Relaxed structures from a DFT study of these cases:
- In in place of one N atom in the top plane of the N-terminated ε-TaN(10-11) surface
- In in place of one N atom 0.8 Å below the N-terminated ε-TaN(10-11) surface
- In in place of one N atom 2.4 Å below the N-terminated ε-TaN(10-11) surface
- In in place of one N atom 4.8 Å below the N-terminated ε-TaN(10-11) surface

They can include metastable forms, forms that only their symmetry keeps from distorting, and reference structures, such as a clean host or a free molecule. Many lattices were held, and may come from another functional. Learned potentials proposed many of the starting structures, and made any amorphous part.

A slab (1 In, 44 N and 45 Ta atoms), relaxed in rev-vdW-DF2 with the first 33 atoms held:
90
Lattice="9.488 0 0 -3.4012 8.8574 0 0 0 25.2" pbc="T T F"
N 0.359 2.33 5.5
N 5.551 5.282 5.5
N 1.255 8.235 5.5
Ta 6.535 0.306 6.053
Ta 2.239 3.258 6.053
Ta -2.057 6.211 6.053
Ta 0.359 0.523 6.462
N 7.238 2.316 6.462
Ta 5.551 3.475 6.462
N 2.942 5.268 6.462
Ta 1.254 6.428 6.462
N -1.355 8.221 6.462
Ta 3.671 0.74 6.87
Ta -0.625 3.692 6.87
Ta 4.566 6.645 6.87
N 3.864 2.828 7.423
N -0.433 5.78 7.423
N 4.759 8.732 7.423
N 5.551 0.68 7.949
N 1.254 3.633 7.949
N 6.446 6.585 7.949
Ta 7.431 1.608 8.502
Ta 3.134 4.561 8.502
Ta -1.162 7.513 8.502
N 2.942 0.666 8.91
Ta 1.254 1.825 8.91
N -1.355 3.619 8.91
Ta 6.446 4.778 8.91
N 3.837 6.571 8.91
Ta 2.15 7.73 8.91
Ta 4.566 2.043 9.318
Ta 0.27 4.995 9.318
Ta 5.462 7.948 9.318
N -0.43 1.181 9.875
N 4.763 4.13 9.877
N 0.467 7.083 9.88
N 6.446 1.982 10.405
N 2.146 4.931 10.406
N -2.144 7.884 10.403
Ta 4.025 5.863 10.947
Ta 8.328 2.92 10.955
Ta -0.261 8.821 10.951
Ta 6.447 0.177 11.359
N 3.841 1.973 11.371
Ta 2.154 3.128 11.365
N -0.457 4.923 11.38
Ta -2.139 6.081 11.361
N 4.729 7.875 11.356
Ta 0.28 0.398 11.761
Ta 5.466 3.351 11.777
Ta 1.164 6.298 11.781
N 0.469 2.49 12.325
N 5.657 5.439 12.32
N 1.363 8.392 12.327
N 2.162 0.333 12.849
N 7.348 3.296 12.857
N 3.04 6.232 12.852
Ta 4.045 1.271 13.426
Ta -0.261 4.214 13.446
Ta 4.914 7.163 13.39
N 9.036 0.317 13.77
Ta 7.367 1.484 13.799
N 4.743 3.277 13.819
Ta 3.044 4.421 13.822
N 0.438 6.214 13.829
Ta -1.244 7.384 13.816
Ta 1.182 1.682 14.221
Ta 6.353 4.661 14.239
Ta 2.06 7.608 14.229
N 6.521 6.733 14.705
N 5.681 0.846 14.763
N 1.355 3.769 14.788
N 3.076 1.582 15.311
N 3.921 7.508 15.283
N -1.258 4.586 15.375
Ta 5.793 8.498 15.804
Ta 4.975 2.648 15.892
Ta 0.673 5.592 15.914
N 0.446 1.579 16.241
Ta 8.219 2.696 16.231
Ta 3.895 5.666 16.237
Ta -0.385 8.573 16.215
N 5.626 4.645 16.299
N 1.341 7.586 16.281
Ta -2.265 6.138 16.528
Ta 6.389 0.147 16.565
Ta 2.11 3.038 16.609
N 6.556 2.049 17.118
N 2.256 4.961 17.13
In 1.141 0.487 18.427

A slab (1 In, 44 N and 45 Ta atoms), relaxed in rev-vdW-DF2 with the first 33 atoms held:
90
Lattice="9.488 0 0 -3.4012 8.8574 0 0 0 25.2" pbc="T T F"
N 0.359 2.33 5.5
N 5.551 5.282 5.5
N 1.255 8.235 5.5
Ta 6.535 0.306 6.053
Ta 2.239 3.258 6.053
Ta -2.057 6.211 6.053
Ta 0.359 0.523 6.462
N 7.238 2.316 6.462
Ta 5.551 3.475 6.462
N 2.942 5.268 6.462
Ta 1.254 6.428 6.462
N -1.355 8.221 6.462
Ta 3.671 0.74 6.87
Ta -0.625 3.692 6.87
Ta 4.566 6.645 6.87
N 3.864 2.828 7.423
N -0.433 5.78 7.423
N 4.759 8.732 7.423
N 5.551 0.68 7.949
N 1.254 3.633 7.949
N 6.446 6.585 7.949
Ta 7.431 1.608 8.502
Ta 3.134 4.561 8.502
Ta -1.162 7.513 8.502
N 2.942 0.666 8.91
Ta 1.254 1.825 8.91
N -1.355 3.619 8.91
Ta 6.446 4.778 8.91
N 3.837 6.571 8.91
Ta 2.15 7.73 8.91
Ta 4.566 2.043 9.318
Ta 0.27 4.995 9.318
Ta 5.462 7.948 9.318
N -0.429 1.181 9.876
N 4.763 4.13 9.877
N 0.466 7.083 9.88
N 6.446 1.983 10.406
N 2.146 4.931 10.406
N -2.144 7.884 10.404
Ta 4.025 5.863 10.947
Ta 8.329 2.92 10.956
Ta -0.262 8.822 10.951
Ta 6.447 0.177 11.358
N 3.84 1.974 11.371
Ta 2.153 3.128 11.366
N -0.457 4.923 11.379
Ta -2.139 6.081 11.361
N 4.729 7.876 11.356
Ta 0.278 0.399 11.763
Ta 5.466 3.353 11.779
Ta 1.164 6.299 11.78
N 0.469 2.49 12.329
N 5.658 5.441 12.321
N 1.362 8.393 12.325
N 2.16 0.333 12.852
N 7.348 3.3 12.857
N 3.041 6.232 12.851
Ta 4.042 1.272 13.425
Ta -0.262 4.216 13.445
Ta 4.914 7.165 13.391
N 9.031 0.317 13.77
Ta 7.362 1.486 13.798
N 4.744 3.278 13.822
Ta 3.044 4.422 13.823
N 0.439 6.213 13.825
Ta -1.245 7.384 13.815
Ta 1.174 1.679 14.23
Ta 6.354 4.666 14.241
Ta 2.061 7.605 14.226
N 6.522 6.744 14.712
N 5.678 0.848 14.759
N 1.354 3.77 14.789
N 3.069 1.589 15.307
N 3.923 7.509 15.28
N -1.257 4.586 15.373
Ta 5.786 8.518 15.807
Ta 4.966 2.652 15.891
Ta 0.673 5.586 15.909
Ta 8.215 2.696 16.225
Ta 3.888 5.668 16.237
Ta -0.35 8.573 16.205
N 0.434 1.578 16.281
N 5.615 4.649 16.296
N 1.365 7.571 16.28
Ta -2.27 6.147 16.544
Ta 6.386 0.155 16.561
Ta 2.108 3.037 16.596
N 6.555 2.051 17.121
N 2.247 4.95 17.135
In -2.104 8.517 18.493

A slab (1 In, 44 N and 45 Ta atoms), relaxed in rev-vdW-DF2 with the first 33 atoms held:
90
Lattice="9.488 0 0 -3.4012 8.8574 0 0 0 25.2" pbc="T T F"
N 0.359 2.33 5.5
N 5.551 5.282 5.5
N 1.255 8.235 5.5
Ta 6.535 0.306 6.053
Ta 2.239 3.258 6.053
Ta -2.057 6.211 6.053
Ta 0.359 0.523 6.462
N 7.238 2.316 6.462
Ta 5.551 3.475 6.462
N 2.942 5.268 6.462
Ta 1.254 6.428 6.462
N -1.355 8.221 6.462
Ta 3.671 0.74 6.87
Ta -0.625 3.692 6.87
Ta 4.566 6.645 6.87
N 3.864 2.828 7.423
N -0.433 5.78 7.423
N 4.759 8.732 7.423
N 5.551 0.68 7.949
N 1.254 3.633 7.949
N 6.446 6.585 7.949
Ta 7.431 1.608 8.502
Ta 3.134 4.561 8.502
Ta -1.162 7.513 8.502
N 2.942 0.666 8.91
Ta 1.254 1.825 8.91
N -1.355 3.619 8.91
Ta 6.446 4.778 8.91
N 3.837 6.571 8.91
Ta 2.15 7.73 8.91
Ta 4.566 2.043 9.318
Ta 0.27 4.995 9.318
Ta 5.462 7.948 9.318
N -0.429 1.181 9.875
N 4.762 4.13 9.877
N 0.466 7.082 9.879
N 6.448 1.981 10.406
N 2.145 4.933 10.406
N -2.144 7.884 10.402
Ta 4.024 5.865 10.947
Ta -0.262 8.821 10.949
Ta 8.329 2.918 10.957
Ta 6.447 0.176 11.361
N 3.841 1.975 11.369
Ta 2.156 3.131 11.367
N -0.461 4.924 11.379
Ta -2.146 6.079 11.357
N 4.731 7.877 11.355
Ta 0.282 0.398 11.762
Ta 5.466 3.35 11.777
Ta 1.161 6.301 11.783
N 0.47 2.492 12.327
N 5.652 5.435 12.315
N 1.362 8.393 12.326
N 2.165 0.334 12.842
N 7.351 3.289 12.858
N 3.037 6.24 12.853
Ta 4.049 1.272 13.421
Ta -0.261 4.219 13.446
Ta 4.908 7.166 13.391
N 9.045 0.312 13.773
Ta 7.366 1.477 13.816
N 4.74 3.279 13.824
Ta 3.047 4.432 13.813
N 0.43 6.226 13.829
Ta -1.257 7.384 13.821
Ta 1.194 1.679 14.219
Ta 6.359 4.651 14.227
Ta 2.047 7.629 14.235
N 6.51 6.719 14.713
N 5.671 0.846 14.774
N 1.361 3.784 14.777
N 3.078 1.587 15.307
N 3.92 7.507 15.263
N -1.254 4.565 15.373
Ta 5.828 8.524 15.8
Ta 4.971 2.635 15.886
Ta 0.655 5.611 15.92
Ta 8.241 2.679 16.231
Ta -0.472 8.573 16.19
N 0.52 1.575 16.302
N 5.608 4.623 16.251
Ta 3.894 5.692 16.29
N 1.275 7.621 16.259
Ta 6.445 0.1 16.605
Ta 2.084 3.077 16.566
Ta -2.321 6.087 16.566
N 6.577 2.035 17.107
N 2.213 4.975 17.132
In 5.114 7.422 18.386

A slab (1 In, 44 N and 45 Ta atoms), relaxed in rev-vdW-DF2 with the first 33 atoms held:
90
Lattice="9.488 0 0 -3.4012 8.8574 0 0 0 25.2" pbc="T T F"
N 0.359 2.33 5.5
N 5.551 5.282 5.5
N 1.255 8.235 5.5
Ta 6.535 0.306 6.053
Ta 2.239 3.258 6.053
Ta -2.057 6.211 6.053
Ta 0.359 0.523 6.462
N 7.238 2.316 6.462
Ta 5.551 3.475 6.462
N 2.942 5.268 6.462
Ta 1.254 6.428 6.462
N -1.355 8.221 6.462
Ta 3.671 0.74 6.87
Ta -0.625 3.692 6.87
Ta 4.566 6.645 6.87
N 3.864 2.828 7.423
N -0.433 5.78 7.423
N 4.759 8.732 7.423
N 5.551 0.68 7.949
N 1.254 3.633 7.949
N 6.446 6.585 7.949
Ta 7.431 1.608 8.502
Ta 3.134 4.561 8.502
Ta -1.162 7.513 8.502
N 2.942 0.666 8.91
Ta 1.254 1.825 8.91
N -1.355 3.619 8.91
Ta 6.446 4.778 8.91
N 3.837 6.571 8.91
Ta 2.15 7.73 8.91
Ta 4.566 2.043 9.318
Ta 0.27 4.995 9.318
Ta 5.462 7.948 9.318
N -0.429 1.178 9.88
N 4.761 4.133 9.875
N 0.467 7.082 9.878
N 6.448 1.98 10.402
N 2.149 4.934 10.407
N -2.149 7.884 10.407
Ta -0.269 8.817 10.948
Ta 8.331 2.917 10.95
Ta 4.03 5.87 10.955
Ta 6.454 0.176 11.36
N 3.834 1.969 11.358
Ta 2.15 3.13 11.359
N -0.459 4.928 11.37
Ta -2.147 6.08 11.367
N 4.734 7.875 11.377
Ta 0.269 0.394 11.782
Ta 5.467 3.347 11.761
Ta 1.169 6.303 11.779
N 0.467 2.491 12.328
N 5.656 5.437 12.327
N 1.366 8.391 12.318
N 7.354 3.3 12.848
N 2.144 0.333 12.851
N 3.054 6.238 12.859
Ta 4.025 1.254 13.392
Ta -0.268 4.229 13.428
Ta 4.931 7.162 13.445
N 9.031 0.316 13.832
Ta 7.355 1.489 13.81
N 4.739 3.238 13.754
Ta 3.083 4.427 13.807
N 0.433 6.236 13.811
Ta -1.265 7.382 13.82
Ta 1.154 1.707 14.234
Ta 6.351 4.634 14.23
Ta 2.062 7.606 14.233
N 5.658 0.831 14.739
N 1.371 3.806 14.751
N 6.528 6.716 14.813
N 3.032 1.623 15.281
N -1.261 4.595 15.303
N 3.936 7.491 15.352
Ta 4.904 2.625 15.805
Ta 0.668 5.622 15.883
Ta 5.836 8.555 15.914
Ta 3.962 5.598 16.224
Ta -0.405 8.647 16.219
N 0.431 1.699 16.286
Ta 8.187 2.762 16.261
N 1.331 7.609 16.284
Ta 6.357 0.174 16.548
Ta 2.082 3.128 16.546
Ta -2.112 6.095 16.622
N 6.463 2.114 17.123
N 2.275 5.058 17.072
N -2.04 7.988 17.153
In 5.845 4.213 18.164

A slab (1 In, 44 N and 45 Ta atoms), relaxed in rev-vdW-DF2 with the first 33 atoms held:
90
Lattice="9.488 0 0 -3.4012 8.8574 0 0 0 25.2" pbc="T T F"
N 0.359 2.33 5.5
N 5.551 5.282 5.5
N 1.255 8.235 5.5
Ta 6.535 0.306 6.053
Ta 2.239 3.258 6.053
Ta -2.057 6.211 6.053
Ta 0.359 0.523 6.462
N 7.238 2.316 6.462
Ta 5.551 3.475 6.462
N 2.942 5.268 6.462
Ta 1.254 6.428 6.462
N -1.355 8.221 6.462
Ta 3.671 0.74 6.87
Ta -0.625 3.692 6.87
Ta 4.566 6.645 6.87
N 3.864 2.828 7.423
N -0.433 5.78 7.423
N 4.759 8.732 7.423
N 5.551 0.68 7.949
N 1.254 3.633 7.949
N 6.446 6.585 7.949
Ta 7.431 1.608 8.502
Ta 3.134 4.561 8.502
Ta -1.162 7.513 8.502
N 2.942 0.666 8.91
Ta 1.254 1.825 8.91
N -1.355 3.619 8.91
Ta 6.446 4.778 8.91
N 3.837 6.571 8.91
Ta 2.15 7.73 8.91
Ta 4.566 2.043 9.318
Ta 0.27 4.995 9.318
Ta 5.462 7.948 9.318
N -0.428 1.179 9.887
N 4.772 4.133 9.88
N 0.469 7.079 9.869
N 6.442 1.98 10.41
N 2.156 4.909 10.398
N -2.155 7.889 10.407
Ta -0.253 8.845 10.918
Ta 8.32 2.91 10.963
Ta 4.044 5.856 10.958
Ta 6.438 0.178 11.368
N 3.846 1.99 11.358
Ta 2.142 3.116 11.369
N -0.459 4.908 11.379
Ta -2.144 6.081 11.386
N 4.721 7.878 11.36
Ta 0.246 0.396 11.796
Ta 5.462 3.355 11.79
Ta 1.199 6.277 11.751
N 0.453 2.486 12.348
N 1.343 8.381 12.318
N 5.658 5.433 12.38
N 2.152 0.454 12.78
N 3.038 6.218 12.842
N 7.345 3.264 12.868
Ta 4.023 1.276 13.418
Ta 4.826 7.212 13.414
Ta -0.278 4.188 13.466
Ta -0.911 7.473 13.493
N 4.717 3.237 13.833
Ta 3.054 4.416 13.825
N 0.54 6.126 13.806
N 8.957 0.335 13.9
Ta 7.293 1.472 13.851
Ta 2.035 7.588 14.239
Ta 1.123 1.67 14.279
Ta 6.366 4.487 14.327
N 5.593 0.816 14.795
N 1.371 3.754 14.779
In 6.8 6.915 15.088
N 2.976 1.517 15.338
N 3.824 7.513 15.343
N -1.228 4.431 15.442
Ta 4.856 2.595 15.94
Ta 0.65 5.533 15.932
Ta 5.511 8.816 16.112
Ta 3.922 5.645 16.222
Ta -0.583 8.453 16.2
N 1.212 7.545 16.286
Ta 8.066 2.639 16.391
N 5.616 4.501 16.409
N 0.446 1.724 16.466
Ta 6.219 0.116 16.631
Ta 2.085 3.07 16.594
N 2.254 4.99 17.117
Ta -2.112 5.567 17.115
N 6.343 1.994 17.234
N -2.122 7.616 17.267

A slab (1 In, 44 N and 45 Ta atoms), relaxed in rev-vdW-DF2 with the first 33 atoms held:
90
Lattice="9.488 0 0 -3.4012 8.8574 0 0 0 25.2" pbc="T T F"
N 0.359 2.33 5.5
N 5.551 5.282 5.5
N 1.255 8.235 5.5
Ta 6.535 0.306 6.053
Ta 2.239 3.258 6.053
Ta -2.057 6.211 6.053
Ta 0.359 0.523 6.462
N 7.238 2.316 6.462
Ta 5.551 3.475 6.462
N 2.942 5.268 6.462
Ta 1.254 6.428 6.462
N -1.355 8.221 6.462
Ta 3.671 0.74 6.87
Ta -0.625 3.692 6.87
Ta 4.566 6.645 6.87
N 3.864 2.828 7.423
N -0.433 5.78 7.423
N 4.759 8.732 7.423
N 5.551 0.68 7.949
N 1.254 3.633 7.949
N 6.446 6.585 7.949
Ta 7.431 1.608 8.502
Ta 3.134 4.561 8.502
Ta -1.162 7.513 8.502
N 2.942 0.666 8.91
Ta 1.254 1.825 8.91
N -1.355 3.619 8.91
Ta 6.446 4.778 8.91
N 3.837 6.571 8.91
Ta 2.15 7.73 8.91
Ta 4.566 2.043 9.318
Ta 0.27 4.995 9.318
Ta 5.462 7.948 9.318
N -0.427 1.178 9.878
N 4.762 4.129 9.879
N 0.466 7.087 9.874
N 6.447 1.983 10.403
N 2.149 4.935 10.403
N -2.145 7.883 10.409
Ta 4.034 5.866 10.947
Ta 8.327 2.916 10.95
Ta -0.265 8.821 10.956
Ta 6.463 0.178 11.349
N 3.837 1.971 11.373
Ta 2.155 3.129 11.355
N -0.467 4.934 11.359
Ta -2.16 6.088 11.391
N 4.745 7.873 11.365
Ta 0.286 0.39 11.774
Ta 5.463 3.349 11.785
Ta 1.159 6.308 11.762
N 0.475 2.484 12.32
N 5.639 5.411 12.316
N 1.376 8.402 12.304
N 3.043 6.246 12.836
N 2.175 0.301 12.877
N 7.346 3.29 12.851
Ta 4.049 1.273 13.432
Ta -0.273 4.223 13.391
Ta 4.968 7.145 13.41
N 9.079 0.284 13.807
Ta 7.388 1.474 13.804
N 4.731 3.288 13.824
Ta 3.039 4.444 13.806
N 0.384 6.276 13.78
Ta -1.342 7.39 13.878
Ta 1.189 1.694 14.236
Ta 2.084 7.613 14.183
Ta 6.369 4.676 14.268
N 5.686 0.852 14.736
N 1.343 3.796 14.742
N -1.268 4.555 15.241
N 3.07 1.66 15.345
N 4.015 7.527 15.277
Ta 0.572 5.562 15.805
Ta 5.871 8.588 15.832
Ta 4.96 2.647 15.901
N 1.351 7.573 16.12
Ta 8.24 2.711 16.205
N 5.514 4.585 16.161
Ta 3.907 5.684 16.217
Ta -0.378 8.697 16.343
N 0.528 1.613 16.35
Ta 6.472 0.12 16.591
Ta 2.05 3.169 16.561
N 6.577 2.054 17.092
In -2.079 6.377 17.186
N 2.173 5.119 17.251
Ta 1.406 7.049 18.02
N -0.051 8.289 18.234

A slab (1 In, 44 N and 45 Ta atoms), relaxed in rev-vdW-DF2 with the first 33 atoms held:
90
Lattice="9.488 0 0 -3.4012 8.8574 0 0 0 25.2" pbc="T T F"
N 0.359 2.33 5.5
N 5.551 5.282 5.5
N 1.255 8.235 5.5
Ta 6.535 0.306 6.053
Ta 2.239 3.258 6.053
Ta -2.057 6.211 6.053
Ta 0.359 0.523 6.462
N 7.238 2.316 6.462
Ta 5.551 3.475 6.462
N 2.942 5.268 6.462
Ta 1.254 6.428 6.462
N -1.355 8.221 6.462
Ta 3.671 0.74 6.87
Ta -0.625 3.692 6.87
Ta 4.566 6.645 6.87
N 3.864 2.828 7.423
N -0.433 5.78 7.423
N 4.759 8.732 7.423
N 5.551 0.68 7.949
N 1.254 3.633 7.949
N 6.446 6.585 7.949
Ta 7.431 1.608 8.502
Ta 3.134 4.561 8.502
Ta -1.162 7.513 8.502
N 2.942 0.666 8.91
Ta 1.254 1.825 8.91
N -1.355 3.619 8.91
Ta 6.446 4.778 8.91
N 3.837 6.571 8.91
Ta 2.15 7.73 8.91
Ta 4.566 2.043 9.318
Ta 0.27 4.995 9.318
Ta 5.462 7.948 9.318
N -0.435 1.175 9.916
N 4.725 4.122 9.94
N 0.452 7.104 9.894
N 6.426 1.969 10.415
N 2.123 5.107 10.357
N -2.163 7.865 10.415
Ta 2.611 3.239 10.865
Ta 8.228 2.974 10.958
Ta 4.008 5.906 10.985
Ta -0.294 8.796 10.998
Ta 6.415 0.178 11.41
N 3.95 1.855 11.425
N -0.536 4.962 11.418
Ta -2.209 6.081 11.404
N 4.677 7.857 11.419
Ta 1.093 6.31 11.833
Ta 0.244 0.249 11.869
Ta 5.451 3.322 11.852
N 5.586 5.423 12.393
N 1.331 8.367 12.386
In 0.904 2.708 12.456
N 7.257 3.311 12.943
N 2.957 6.187 12.919
N 2.12 0.249 12.971
Ta 3.972 1.211 13.525
Ta 4.831 7.121 13.517
Ta -0.54 4.388 13.64
N 8.971 0.207 13.933
Ta 7.346 1.471 13.881
N 4.6 3.234 13.895
Ta 2.908 4.381 13.926
N 0.389 6.242 13.933
Ta -1.326 7.342 13.94
Ta 6.199 4.629 14.344
Ta 1.982 7.583 14.311
Ta 1.103 1.424 14.614
N 5.617 0.829 14.82
N 6.44 6.696 14.897
N 1.214 3.744 14.953
N 3.826 7.46 15.387
N 3.02 1.541 15.5
N -1.406 4.535 15.53
Ta 4.854 2.613 16.001
Ta 0.571 5.598 16.042
Ta 5.701 8.46 16.077
Ta 3.761 5.636 16.334
Ta 8.1 2.633 16.355
N 5.478 4.601 16.399
N 1.255 7.578 16.402
Ta -0.541 8.521 16.401
Ta 6.282 0.112 16.64
N 0.35 1.621 16.605
Ta 1.985 3.081 16.723
Ta 7.119 5.993 16.713
N 6.424 2.01 17.226
N 2.112 4.98 17.273
N -2.207 7.873 17.307

A slab (1 In, 44 N and 45 Ta atoms), relaxed in rev-vdW-DF2 with the first 33 atoms held:
90
Lattice="9.488 0 0 -3.4012 8.8574 0 0 0 25.2" pbc="T T F"
N 0.359 2.33 5.5
N 5.551 5.282 5.5
N 1.255 8.235 5.5
Ta 6.535 0.306 6.053
Ta 2.239 3.258 6.053
Ta -2.057 6.211 6.053
Ta 0.359 0.523 6.462
N 7.238 2.316 6.462
Ta 5.551 3.475 6.462
N 2.942 5.268 6.462
Ta 1.254 6.428 6.462
N -1.355 8.221 6.462
Ta 3.671 0.74 6.87
Ta -0.625 3.692 6.87
Ta 4.566 6.645 6.87
N 3.864 2.828 7.423
N -0.433 5.78 7.423
N 4.759 8.732 7.423
N 5.551 0.68 7.949
N 1.254 3.633 7.949
N 6.446 6.585 7.949
Ta 7.431 1.608 8.502
Ta 3.134 4.561 8.502
Ta -1.162 7.513 8.502
N 2.942 0.666 8.91
Ta 1.254 1.825 8.91
N -1.355 3.619 8.91
Ta 6.446 4.778 8.91
N 3.837 6.571 8.91
Ta 2.15 7.73 8.91
Ta 4.566 2.043 9.318
Ta 0.27 4.995 9.318
Ta 5.462 7.948 9.318
N -0.446 1.158 9.849
N 4.766 4.14 9.877
N 0.474 7.075 9.874
N 6.446 1.994 10.412
N 2.154 4.915 10.422
N -2.139 7.877 10.39
Ta 8.356 2.916 10.949
Ta -0.244 8.824 10.919
Ta 4.024 5.868 10.962
Ta 6.454 0.19 11.362
N 3.808 2.026 11.354
Ta 2.087 3.128 11.388
N -0.434 4.918 11.383
Ta -2.131 6.078 11.363
N 4.727 7.871 11.364
Ta 0.279 0.372 11.747
Ta 5.47 3.367 11.781
Ta 1.17 6.32 11.791
N 5.661 5.449 12.324
N 1.372 8.42 12.325
N 2.169 0.297 12.699
N 7.393 3.315 12.844
N 3.028 6.271 12.88
Ta 4.052 1.3 13.402
Ta 4.906 7.176 13.425
Ta -0.278 4.326 13.469
N 9.065 0.26 13.782
Ta 7.431 1.504 13.808
N 4.741 3.289 13.828
N 0.4 6.344 13.83
Ta -1.289 7.458 13.784
Ta 3.027 4.47 13.852
In 1.244 1.947 14.022
Ta 6.35 4.667 14.232
Ta 2.033 7.69 14.268
N 5.689 0.917 14.776
N 6.541 6.746 14.77
N 1.308 4.069 14.888
N 3.927 7.577 15.281
N -1.249 4.617 15.381
Ta 5.024 2.642 15.895
Ta 0.648 5.76 15.906
Ta 5.916 8.537 15.898
Ta 2.71 0.347 16.184
Ta 8.374 2.677 16.183
N 0.703 1.601 16.297
N 5.611 4.63 16.306
Ta 3.92 5.775 16.254
N 1.262 7.86 16.438
Ta 6.504 0.185 16.581
Ta 2.066 3.255 16.627
Ta -2.273 6.008 16.584
N 3.543 1.975 17.13
N 6.717 2.082 17.1
N 2.263 5.16 17.203
N -2.029 7.961 17.284
Ta -0.154 7.401 17.916
